Simulation summary

- 4H-SiC, S_C-B_Si, 4H polytype, charge 0, spin 1/2, on the hexagonal site of C and the hexagonal site of Si, about Cs symmetry, nucleus: C with 4 Si at 1.84 to 1.89 Å, 1.84 Å from the atom with the most spin: r2SCAN on HSE06 geometries (remark: the cell is far too small for this state; sensitive to the k-mesh; rough, as it's sensitive to the k-mesh; in a test radical the isotropic part was over 25% off the all-electron value) isotropic ¹³C hyperfine coupling a 39.7 MHz, axial ¹³C hyperfine coupling b (A∥ = a + 2b) -0.59 MHz
- inward diffusion of S at the Al-terminated (110) surface of the γ phase of TiAl, indices of the four-atom cell, 1.5 S atoms/nm², from its most stable site on the surface to that up to 2.15 Å deep: rev-vdW-DF2 (remark: not checked against measurements; the saddle leads to a state with a displaced host atom) overall barrier (without zero-point energy) 2.98 eV, zero-point correction to the barrier 0 eV, rate prefactor (300 °C) 2.7e+12 s⁻¹
- extra Rh atom in amorphous SiOₓ with x = 1.75, in the -1 charge state, mean over the most stable site of each cell: r2SCAN meta-GGA (remark: the glass is a bond-switching model) net spin moment 0.0 μB
- Si(100)-(2×1) slab with one OH at the same end of every dimer in a row and one H at the opposite end, F atom (bonded to Si of the surface; one of 3 alike) of reacted ClF3 (split into Cl (on Si) and 3 × F (on Si)), surface concentration Γ = 0.85 nm⁻²: PBEsol ΔSCF on r2SCAN+rVV10 geometries (remark: not checked against measurements; the surface is metastable, as it has a lower form; other products may be lower) core-level F 1s binding-energy shift (relative to F bonded to Cl in gaseous ClF3, a mean over 3 such atoms) -3.60 eV
- Ti2AlC (P6_3/mmc, No. 194), point defect Sc_Ti: r2SCAN meta-GGA Bader charge of Sc 1.54 e, magnetic moment of Sc 0 μB, relaxation volume 6.4 Å³, shortest Sc-C distance 2.23 Å
- gaseous SiCl4(NHMe2), name: tetrachloro(dimethylamine)silicon: G0W0@ωB97X-D3(BJ)//ωB97X-D3(BJ) binding energy of occupied level 7 (counted from the highest, with levels of like energy grouped) 14.3 eV, binding energy of occupied level 8 (counted from the highest, with levels of like energy grouped) 14.3 eV, binding energy of occupied level 9 (counted from the highest, with levels of like energy grouped) 14.5 eV, binding energy of occupied level 10 (counted from the highest, with levels of like energy grouped) 15.0 eV, binding energy of occupied level 11 (counted from the highest, with levels of like energy grouped) 15.2 eV, binding energy of occupied level 12 (counted from the highest, with levels of like energy grouped) 16.5 eV
- vacuum-separated Hf0.5Zr0.5O2 (101) slab containing 5 cation planes and constructed from the tetragonal structure (space group P42/nmc), 3.6 x 3.6 x 5.2 Å reference cell for hkl, interleaved Hf and Zr planes, top and bottom surfaces each with 2 H2O adsorbed per 45 Å² cell: one-shot HSE06 on r2SCAN+rVV10 orbitals and geometries (remark: the same calculation in r2SCAN+rVV10 missed its lab check; the bare film is only metastable; it may have no barrier to the lower form; only metastable) energy change from the bare film (per H2O taken up, negative if favorable) -1.277 eV
- diffusion of the interstitial O along the (103)[010] symmetric tilt grain boundary in C11b MoSi2: RPBE (remark: not checked against measurements) segregation energy from the same defect in bulk MoSi2 (negative if bound) -1.09 eV
- OH/NH-terminated β-Si3N4(0001) (6.0 OH nm⁻², 6.0 NH nm⁻²), band of the O-H stretch of hydrogen-bonded OH bonded to Si (the lower in wavenumber of 2 such; one mode per cell) at the reacting site after the step O-H* + Hf(NMe2)4 → O-Hf(NMe2)3* + HNMe2, in-plane cell area of 1.5 nm²: r2SCAN+rVV10 (remark: the product may have lower forms) mean length of the stretching bonds 0.978 Å, Cartesian force constant between the bond's two atoms (along the bond) 40.9 eV/Å², hydrogen-bond length from H to N 1.91 Å
- clean Rh(111), ordered monolayer of the thiol C11H25NS (R-SH → RS* + ½ H2, R = 11-aminoundecyl), areal density 4.02 nm⁻², 1-molecule supercell: rev-vdW-DF2 (remark: not checked against measurements) reaction energy per molecule (from the uncoated surface and the gas, negative if favourable) -2.96 eV, reaction energy per area (from the uncoated surface and the gas, negative if favourable) -11.9 eV/nm², work function of the uncoated surface 5.47 eV
- surface reaction Si3H8_ad → SiH3SiH2SiH2_ad + H_ad on Si-terminated Mo3Si(110) in the presence of 5.9 coadsorbed I per nm², in-plane cell area 1.35 nm²: harmonic transition-state theory on r2SCAN+rVV10//rev-vdW-DF2 (remark: the same calculation in rev-vdW-DF2 missed its lab check on clean surfaces' barriers; it may split as it lands; the barrier may be far too high, as the top wasn't joined to the reactant; getting through the layer probably has a higher barrier; no saddle, as the path falls straight to the products) log10 of the forward rate constant in s⁻¹ (200 °C) 2.2, log10 of the forward rate constant in s⁻¹ (300 °C) 3.8, log10 of the forward rate constant in s⁻¹ (400 °C) 4.8
- amorphous In-Ga-Zn-O (In:Ga:Zn = 4:2:3), In atom (bonded to 6 O; 3.96 Å from the defect) at an O vacancy with one H 3.5 Å away (charge -1; as H on metal; the missing O was bonded to 3 In and 1 Zn; the metals nearest to the vacant site are In at 1.9 Å, In at 2.2 Å, In at 2.2 Å, In at 2.4 Å and Zn at 2.9 Å): HSE06 on r2SCAN geometries (remark: such values missed their lab check, which had only other elements; a learned potential made the glass; it may ionize in a larger cell; metals trap two of the electrons, and in HSE06 such forms are almost never as stable as charge +1) quadrupole coupling C_Q of ¹¹⁵In 232 MHz
- the reaction Ir(EtCp)(cod)* → Ir(cyclo[C(CHCH3)CHCHCHCH])(cod)* + H* on Ir(111) precovered with 3.7 CO per nm², 1.61 nm² cell, cod: 1,5-cyclooctadiene: harmonic transition-state theory on RPBE//rev-vdW-DF2 (remark: may be too fast, as any rise to the separated fragments isn't counted; the reactant is unbound in this method, so this means little) log10 of the forward rate constant in s⁻¹ (200 °C) 7.8, log10 of the forward rate constant in s⁻¹ (300 °C) 8.7, log10 of the forward rate constant in s⁻¹ (400 °C) 9.4
- the aqueous reaction S(O)2(OH)(OOH) + GeH3(GeH3) → H2SO4 + GeH3(OGeH3), undissociated molecules at 1 mol/L in pure water, no explicit solvent: ωB97M-V/C-PCM//B3LYP-D4 (remark: checked against only a few measurements) Gibbs energy of reaction at 25 °C -362.3 kJ/mol
- gallium zinc oxide (amorphous, 1 Ga per 1 Zn), O atom (neighbours Ga at 1.85 Å (which has 4 O), Ga at 1.94 Å (4 O), Ga at 2.00 Å (5 O), Zn at 2.13 Å (4 O); 3.28 Å from the defect) at an O vacancy (charge +2; the missing O was bonded to 2 Ga and 1 Zn; nearest metals Ga at 2.7 Å, Ga at 3.2 Å, Ga at 3.3 Å, Zn at 3.4 Å and Ga at 3.5 Å): r2SCAN with half a core hole (remark: such values missed their lab check; a learned potential made the glass; includes a lasting rearrangement of the glass) shift of the onset of the O K-edge absorption (relative to the same atom without the defect) -0.15 eV, shift of the centroid of the O K-edge absorption (relative to the same atom without the defect) 0.52 eV
- initially uncovered monoclinic-phase HfO2 (-111) facet following adsorption of 10.7 HBr per square nanometre, reaction HBr(g) → HBr(surface, split or whole), surface area of 1.31 nm² per cell: RPBE//r2SCAN+rVV10 (remark: not checked against measurements; a rebuilt layer, which a real surface needn't reach) mean reaction energy (from 6.9 per nm² up to this coverage) 0.06 eV